Computed values

## C6H6-precovered Mo(110) (1.1 C6H6 per nm²) with adsorbed NH2, lateral cell area: 1.75 nm²
optB88-vdW//rev-vdW-DF2 results
remark: the same calculation in rev-vdW-DF2 missed its lab check on clean surfaces
reaction energy of formation from gaseous NH3 and gaseous H2: -1.20 eV

## MoO2(NH)Cl2 on Mo/N-terminated β-Mo2N(001)
RPBE//rev-vdW-DF2 results
remark: the same calculation in rev-vdW-DF2 missed its lab check
formation energy relative to Mo(s), HCl(g), NH3(g), H2O(g) and H2(g): -3.50 eV

## defect of charge +2 consisting of holes self-trapped as a peroxide in an amorphous oxide of indium, gallium and zinc in the atomic ratio 3:1:1, within a few Å of a VBM O site (initial bond lengths: O–Zn 1.88 and 1.97 Å, O–In 2.09 Å), E_F = E_CBM, vs. pristine film
HISS results
remark: a learned potential made the glass; not checked against measurements, and a related check on crystals missed; one site in one model
E^f (q = +2): 4.32 eV

## N_O in amorphous In-Ga-Zn-O (In:Ga:Zn = 3:1:2), Fermi level at the conduction band edge, reference states ½N2 and ½O2, oxygen site with original nearest neighbors Ga (1.95 Å) and In (2.08, 2.19, 2.27 Å)
HISS results
remark: a learned potential made the glass; not checked against measurements, and a related check on crystals missed; a single hole may be bound too weakly; one site in one model
E^f (q = 0): 4.64 eV

## interstitial hydrogen close to the interface of a HfO2/SiO2 bilayer on (001)-oriented Si0.75Ge0.25 biaxially strained to the Si lattice constant, 0.4 Å into the Si0.75Ge0.25 from interface 4, the lower (001) face of Si0.75Ge0.25 against SiO2, bonded to 2 Si at charge +1, bonded to 1 Si at charge -1, Fermi level at the VBM of Si0.75Ge0.25, against H2 molecules
hybrid DFT (HSE06) results
remark: one site in one model; not checked against measurements
defect formation energy E_f for q = +1: 0.62 eV
defect formation energy E_f for q = 0: 1.34 eV

## CF3 on N/Rh(111) at an N precoverage of 4.0 atoms/nm², lateral cell area: 1.01 nm²
optB88-vdW//rev-vdW-DF2 results
remark: the same calculation in rev-vdW-DF2 missed its lab check on clean surfaces
E_form (ref. HF(g), CH4(g), H2(g)): 2.08 eV
adsorption energy penalty vs. the clean surface (positive = weaker binding): 0.12 eV

## SiH3SiH adsorbed on Ni-terminated δ-Ni2Si(100) (axes b < a < c)
RPBE//rev-vdW-DF2 results
remark: the same calculation in rev-vdW-DF2 missed its lab check
reaction energy of formation from gaseous SiH4 and gaseous H2: -1.49 eV

## Ru(dmbd)(CO)2 adsorbed on Al-terminated RuAl(100), dmbd: 2,3-dimethylbutadiene
RPBE//rev-vdW-DF2 results
remark: the same calculation in rev-vdW-DF2 missed its lab check
formation energy relative to Ru(s), CH4(g), H2O(g) and H2(g): 9.19 eV

## Ni(CH3N(CH2)CH2CH2N(CH3)CH3)Cl2 on Al/Ni-terminated NiAl(110)
rev-vdW-DF2 results
remark: this method missed its lab check; some starts fell apart, so it may be short-lived
formation energy relative to Ni(s), CH4(g), NH3(g), HCl(g) and H2(g): 3.52 eV

## N on O's site in amorphous In-Zn oxide (In:Zn = 2:1), at an O site originally bonded to Zn at 1.90 Å, In at 2.05 Å, In at 2.08 Å, Fermi level at the conduction band minimum, against ½N2 and ½O2
HISS results
remark: a learned potential made the glass; not checked against measurements, and a related check on crystals missed; a single hole may be bound too weakly; one site in one model
E^f (q = 0): 4.44 eV

## Ru(PhEt) adsorbed on Ru(0001), PhEt: ethylbenzene
optB88-vdW//rev-vdW-DF2 results
remark: the same calculation in rev-vdW-DF2 missed its lab check
E_form (ref. Ru(s), CH4(g), H2(g)): 6.48 eV

## CH3CCHCCH on the Al/Co-terminated (110) surface of CoAl
RPBE//rev-vdW-DF2 results
remark: the same calculation in rev-vdW-DF2 missed its lab check
reaction energy of formation from gaseous CH4 and gaseous H2: 6.19 eV

## atomic N coadsorbed with 11.0 preadsorbed F atoms per nm² on Ir(211), lateral cell area: 1.09 nm²
optB88-vdW//rev-vdW-DF2 results
remark: the same calculation in rev-vdW-DF2 missed its lab check on clean surfaces; the layer rearranges into a higher form than its reference, and a lower one may exist
reaction energy of formation from gaseous NH3 and gaseous H2: 1.63 eV
adsorption energy penalty vs. the clean surface (positive = weaker binding): 1.45 eV

## W(cyclo[CCHCHCHCHCH]) adsorbed on Si-terminated tetragonal WSi2(112)
r2SCAN+rVV10//rev-vdW-DF2 results
remark: the same calculation in rev-vdW-DF2 missed its lab check
E_form (ref. W(s), CH4(g), H2(g)): 6.04 eV

## CH3CHCH3 adsorbate on a Si/Ti-terminated (131) slab of C54-type TiSi2 (bulk axes a < b < c)
RPBE//rev-vdW-DF2 results
remark: the same calculation in rev-vdW-DF2 missed its lab check
reaction energy of formation from gaseous CH4 and gaseous H2: 2.26 eV

## interstitial H near the interfaces of Hf0.5Zr0.5O2 over SiO2 on Si(001), 1.6 Å into the amorphous SiO2 from interface 1, the upper (001) face of Si against SiO2, bonded to 1 Si at charge +1, bonded to 1 Si at charge -1, Fermi level at the VBM of Si, against H2 molecules
DFT (r2SCAN) results
remark: one site in one model; probably a metastable form; not checked against measurements
defect formation energy E_f for q = 0: 2.32 eV

## CH2NH2 on the Co/Si-terminated (100) surface of CoSi
rev-vdW-DF2 results
remark: this method missed its lab check
E_form (ref. CH4(g), NH3(g), H2(g)): 0.22 eV

## interstitial H near the amorphous-SiO2-on-amorphous-InGaZnO4 interface (model 2), 0.6 Å inside a-InGaZnO4 from interface 1, coordinated by 1 O (q = +1) or by 1 In and 1 Zn (q = -1), E_F = E_V of a-InGaZnO4, H2 molecule reference
hybrid DFT (HSE06) results
remark: one site in one model; includes a wider rearrangement of the stack; not checked against measurements
defect formation energy E_f for q = +1: -3.20 eV

## CH3CH2CH2 adsorbed on Al-terminated Al3Ti(110)
r2SCAN+rVV10//rev-vdW-DF2 results
remark: the same calculation in rev-vdW-DF2 missed its lab check
reaction energy of formation from gaseous CH4 and gaseous H2: 2.01 eV

## F_O in amorphous In-Ga-Zn-O (In:Ga:Zn = 1:1:4), O site, host d(O–Zn) = 1.94, 1.99, 2.01, 2.02 Å, E_F = E_CBM, μ = ½E(F2) and ½E(O2)
DD-PBE0 results
remark: a learned potential made the glass; not checked against measurements; one site in one model; may include the glass's own relaxation
E^f (q = +1): -0.45 eV
E^f (q = -1): 0.39 eV

## oxygen interstitial (O_i) in a-In-Ga-Zn-O with In:Ga:Zn = 3:2:1, at a site where it rests at charge 0 as a peroxide ion, with O bonded to In at 2.15 Å, Zn at 2.17 Å, In at 2.55 Å, and O bonded to Ga at 1.88 Å, Zn at 2.19 Å, Fermi level at the conduction band minimum, against ½O2
HSE06 (relaxed in HSE06) results
remark: a learned potential made the glass; not checked against measurements, and a related check on crystals missed; one site in one model
E^f (q = 0): 0.81 eV
E^f (q = -1): 0.34 eV
E^f (q = -2): -0.88 eV

## zirconium (space group P63/mmc, no. 194), neutral vacancy (v(Zr))
DFT (r2SCAN) results
remark: not checked against measurements
defect formation energy, ΔE_f: 2.29 eV

## Ta(NH2)F5 adsorbed on the nitrogen-terminated (10-11) face of epsilon-phase TaN
RPBE//rev-vdW-DF2 results
remark: the same calculation in rev-vdW-DF2 missed its lab check; a bond is so stretched that an adsorbate may be little more than its pieces; some starts fell apart, so it may be short-lived
formation energy relative to Ta(s), HF(g), NH3(g) and H2(g): -7.15 eV

## CH3C(O)2N* on Cu(111)
rev-vdW-DF2 results
remark: this method missed its lab check; some starts fell apart, so it may be short-lived
E_f (vs. CH4(g), NH3(g), H2O(g), H2(g)): 4.70 eV